Simulation summary

| Crystal | Space group | Case | Theory | Remark | Result |
|---|---|---|---|---|---|
| Ti₄Ta₄SiGe₃ | Amm2, no. 38 | +2.4% biaxial strain in the (100) plane, other dimensions held | MACE-MPA-0 (machine-learned potential) | - | energy relative to the unstrained cell 22.77 meV/atom; mean in-plane stress, positive in tension 8.319 GPa |
| TiPdGe | F4̄3m, no. 216 | -1.5% biaxial strain in the (110) plane | vdW-DF-C09 | - | energy relative to the unstrained cell 6.203 meV/atom; mean in-plane stress, positive in tension -4.105 GPa |
| 2H-WS₂ | P6₃/mmc, no. 194 | +2.25% uniaxial strain along [11-20], other dimensions held | r²SCAN+D3(BJ) | - | energy relative to the unstrained cell 6.760 meV/atom; uniaxial stress, positive in tension 5.329 GPa |
| t-ZrO₂ | - | +1.5% shear strain between [100] and [001] | vdW-DF2 | - | energy relative to the unstrained cell 0.076 meV/atom; shear stress 0.122 GPa |
| CdGa₄P₄Se | R3m, no. 160 | +1% uniaxial strain along [0001], other dimensions held | MACE-MPA-0 (machine-learned potential) | - | energy relative to the unstrained cell 0.950 meV/atom; uniaxial stress, positive in tension 1.356 GPa |
| orthorhombic perovskite BiInO₃ | Pna2₁, no. 33 | +2.4% biaxial strain in the (001) plane, other dimensions held | SevenNet-l3i5 (machine-learned potential) | - | energy relative to the unstrained cell 12.71 meV/atom; mean in-plane stress, positive in tension 5.485 GPa |
| alpha-GeS | - | +1.6% uniaxial strain along [001], other dimensions held | r²SCAN+rVV10 | - | energy relative to the unstrained cell 0.681 meV/atom; uniaxial stress, positive in tension 0.633 GPa |
| 1T-TiS2 | P-3m1 | +2.25% shear strain between [11-20] and [1-100] | r²SCAN+D3(BJ)-ATM | - | energy relative to the unstrained cell 1.871 meV/atom; shear stress 1.378 GPa |
| MgCdZnO3 | P-3m1 | -2% uniaxial strain along [0001] | MACE-MPA-0 (machine-learned potential) | - | energy relative to the unstrained cell 2.870 meV/atom; uniaxial stress, positive in tension -4.091 GPa |
| BaSiN₂ | I4̄2d, no. 122 | +2.4% biaxial strain in the (110) plane, other dimensions held | PBEsol | - | energy relative to the unstrained cell 14.19 meV/atom; mean in-plane stress, positive in tension 6.331 GPa |
| ordered Sn₀.₃Si₀.₇ | I4̄m2, no. 119 | +3% uniaxial strain along [110] | r2SCAN | - | energy relative to the unstrained cell 6.394 meV/atom; uniaxial stress, positive in tension 2.928 GPa |
| AgF₂H | P6₃/mmc, no. 194 | +1.5% shear strain between [1-100] and [0001] | r2SCAN | - | energy relative to the unstrained cell 0.022 meV/atom; shear stress 0.039 GPa |
| 1T-SnSe₂ | P3̄m1, no. 164 | +2.25% uniaxial strain along [1-100] | r²SCAN+D3(BJ) | - | energy relative to the unstrained cell 3.992 meV/atom; uniaxial stress, positive in tension 2.146 GPa |
| AlSiCN | P3m1 | -0.8% uniaxial strain along [11-20] | LDA | - | energy relative to the unstrained cell 0.847 meV/atom; uniaxial stress, positive in tension -3.335 GPa |
| ordered AlAs₀.₄Sb₀.₆ | R3̄m, no. 166 | -2% biaxial strain in the (11-20) plane | HSE06 | doubtful | energy relative to the unstrained cell 5.681 meV/atom |
| Cs2SeCl4Br2 | I4/mmm | +3% biaxial strain in the (001) plane | r2SCAN | - | energy relative to the unstrained cell 3.128 meV/atom; mean in-plane stress, positive in tension 0.479 GPa |